Calculated properties

formula	system	functional	remark	result
SiO2 glass	one He atom	r2SCAN on r2SCAN+rVV10 geometries	not checked against measurements; a learned potential made the glass	median permeation barrier over 5 cells (highest point on the lowest-barrier path through the glass, relative to the free gas) 0.23 eV; activation energy for diffusion, from the most stable site to the top of the easiest path through the glass (median of 5 cells) 0.23 eV
HfSiO4 glass	one Ne atom, closest guest–host pair Ne···O at 2.47 Å, in one cell's bottleneck, bounded by a ring of 2 Hf, 3 Si and 5 O and centred 2.26 Å from the nearest atom of the glass without the guest	r2SCAN on r2SCAN+rVV10 geometries	not checked against measurements; a learned potential made the glass; the top is approximate, as no saddle converged	permeation activation energy E_P (maximum along the most favorable pathway through the glass, measured from the free gas) 0.51 eV; activation energy for diffusion, from the most stable site to the top of the easiest path through the glass 0.57 eV
H-free amorphous silicon oxycarbide with 9 at.% C (Si42C10O64 model)	one Cl2 molecule, at one cell's limiting aperture, a ring window of 7 Si and 7 O atoms, centered 2.24 Å from the closest atom of the undeformed glass, nearest contact Cl–O 2.63 Å	PBE0-D3(BJ) on r2SCAN+rVV10 geometries	not checked against measurements; the glass is a bond-switching model; for the intact gas, which may also react with the glass	permeation activation energy E_P (maximum along the most favorable pathway through the glass, measured from the free gas) 1.80 eV; activation energy for diffusion, from the most stable site to the top of the easiest path through the glass 2.41 eV
organosilicate glass (SiCOH) with one methyl group to three Si (modelled as Si30C10O55H30)	one HF molecule, at one cell's bottleneck, centred 1.54 Å from the nearest atom of the undisturbed glass, closest contact H to O 2.21 Å	r2SCAN on r2SCAN+rVV10 geometries	not checked against measurements; the glass is a bond-switching model	permeation activation energy E_P (maximum along the most favorable pathway through the glass, measured from the free gas) 0.03 eV; activation energy for diffusion, from the most stable site to the top of the easiest path through the glass 0.42 eV
porous organosilicate glass (SiCOH) with two methyl groups to three Si (modelled as Si27C18O45H54)	one HCl molecule	r2SCAN+rVV10	not checked against measurements; the glass is a bond-switching model; in some cells a lower path may be missing, or the top is approximate, as no saddle converged, or the gas only turns or shifts at the saddle	median permeation barrier over 5 cells (highest point on the lowest-barrier path through the glass, relative to the free gas) -0.22 eV; ZPE-corrected permeation barrier (highest point on the lowest-barrier path through the glass, relative to the free gas, median of 5 cells) -0.20 eV; activation energy for diffusion, from the most stable site to the top of the easiest path through the glass (median of 5 cells) 0.20 eV; ZPVE-corrected diffusion energy barrier (top of the easiest percolation path through the glass, lowest-energy site taken as zero, median over 5 cells) 0.17 eV
a-C:H with a hydrogen content of 36 at.% (simulation cell C96H54)	one H2O molecule	r2SCAN on r2SCAN+rVV10 geometries	not checked against measurements; the glass is a bond-switching model; for the intact gas, which may also react with the glass	median permeation barrier over 5 cells (highest point on the lowest-barrier path through the glass, relative to the free gas) 1.18 eV; activation energy for diffusion, from the most stable site to the top of the easiest path through the glass (median of 5 cells) 1.40 eV
hydrogenated amorphous silicon carbonitride (SiCN:H) with 21% H (modelled as Si46N32C26H28)	one CO2 molecule, at one cell's bottleneck, in a ring of 10 Si, 6 C and 4 N atoms, centred 1.66 Å from the nearest atom of the undisturbed glass, closest contact O to H 2.18 Å	rev-vdW-DF2 on r2SCAN+rVV10 geometries	not checked against measurements; the glass is a bond-switching model; for the intact gas, which may also react with the glass	permeation activation energy E_P (maximum along the most favorable pathway through the glass, measured from the free gas) 0.53 eV; activation energy for diffusion, from the most stable site to the top of the easiest path through the glass 0.88 eV
organosilicate glass (SiCOH) with CH2 as a quarter of its bridges (modelled as Si32C16O48H32)	one Kr atom, at one cell's bottleneck, in a ring of 11 Si, 3 C and 8 O atoms, centred 0.95 Å from the nearest atom of the undisturbed glass, closest contact Kr to H 2.43 Å	rev-vdW-DF2 on r2SCAN+rVV10 geometries	not checked against measurements; the glass is a bond-switching model	permeation activation energy E_P (maximum along the most favorable pathway through the glass, measured from the free gas) 1.63 eV; activation energy for diffusion, from the most stable site to the top of the easiest path through the glass 1.94 eV
amorphous hydrogenated silicon nitride (SiN:H) with 20 atomic percent hydrogen (simulation cell Si44N62H26)	one N2 molecule, permeation bottleneck of one glass cell, within a ring comprising 8 silicon and 8 nitrogen atoms, nearest atom of the undisturbed matrix 1.37 Å from the centre, shortest contact 2.02 Å, N to H	PBE0-D3(BJ) on r2SCAN+rVV10 geometries	not checked against measurements; the glass is a bond-switching model; for the intact gas, which may also react with the glass	permeation activation energy E_P (maximum along the most favorable pathway through the glass, measured from the free gas) 2.00 eV; activation energy for diffusion, from the most stable site to the top of the easiest path through the glass 1.93 eV
GeS2 glass	one Ar atom, single-cell bottleneck, center-to-nearest-atom distance 2.53 Å in the pristine glass, closest approach 3.02 Å between Ar and S	r2SCAN on r2SCAN+rVV10 geometries	not checked against measurements; a learned potential made the glass; the top is approximate, as no saddle converged	permeation activation energy E_P (maximum along the most favorable pathway through the glass, measured from the free gas) 0.76 eV; activation energy for diffusion, from the most stable site to the top of the easiest path through the glass 0.84 eV
amorphous hydrogenated silicon carbonitride (a-SiCN:H) containing 39 at.% hydrogen (Si36N22C28H54 model)	one CH4 molecule, bottleneck of a single cell, ring of 12 Si + 5 C + 7 N, center 1.4 Å from nearest unperturbed host atom, min. contact H–H 1.85 Å	r2SCAN on r2SCAN+rVV10 geometries	not checked against measurements; the glass is a bond-switching model	permeation activation energy E_P (maximum along the most favorable pathway through the glass, measured from the free gas) 2.08 eV; activation energy for diffusion, from the most stable site to the top of the easiest path through the glass 2.19 eV
amorphous SiO2 with one OH group to six Si (modelled as Si36O75H6)	one CO molecule, at one cell's bottleneck, in a ring of 12 Si and 12 O atoms, centred 0.5 Å from the nearest atom of the undisturbed glass, closest contact C to H 2.50 Å	PBE0-D3(BJ) on r2SCAN+rVV10 geometries	not checked against measurements; the glass is a bond-switching model; the top is approximate, as no saddle converged	permeation activation energy E_P (maximum along the most favorable pathway through the glass, measured from the free gas) 0.65 eV; activation energy for diffusion, from the most stable site to the top of the easiest path through the glass 0.96 eV
amorphous phosphosilicate with a 1:8 phosphorus-to-silicon atom ratio (represented by Si32P4O74)	one Cl2 molecule	PBE0-D3(BJ) on r2SCAN+rVV10 geometries	not checked against measurements; the glass is a bond-switching model; in some cells what the saddle joins is unconfirmed, or the top is approximate, as no saddle converged, or the gas only turns or shifts at the saddle	median permeation barrier over 5 cells (highest point on the lowest-barrier path through the glass, relative to the free gas) 1.50 eV; activation energy for diffusion, from the most stable site to the top of the easiest path through the glass (median of 5 cells) 1.59 eV
Al2O3 glass	one Ar atom	r2SCAN on r2SCAN+rVV10 geometries	not checked against measurements; a learned potential made the glass; in some cells the gas only turns or shifts at the saddle, or a lower path may be missing	median permeation barrier over 5 cells (highest point on the lowest-barrier path through the glass, relative to the free gas) 5.22 eV
amorphous Si36F8O68 representing fluorosilicate glass (SiOF) with 7 at.% F	one N2 molecule, at one cell's limiting aperture, a ring window of 11 Si and 11 O atoms, centered 2.09 Å from the closest atom of the undeformed glass, nearest contact N–O 2.66 Å	rev-vdW-DF2 on r2SCAN+rVV10 geometries	not checked against measurements; the glass is a bond-switching model	permeation activation energy E_P (maximum along the most favorable pathway through the glass, measured from the free gas) 0.62 eV; activation energy for diffusion, from the most stable site to the top of the easiest path through the glass 0.85 eV